When Ga2 Mn1 Ni3 in P-3m1, no. 164 (spins up-up-down) is calculated with OFR2 (remark: doubtful), the energy relative to the solution from a ferromagnetic initial guess is -2.711 meV per Mn atom.